With DFT (r2SCAN), we obtain for the Σ93 (825)[11-2] symmetric tilt grain boundary in fcc Cu a closest Cu-Cu approach of 2.30 Å.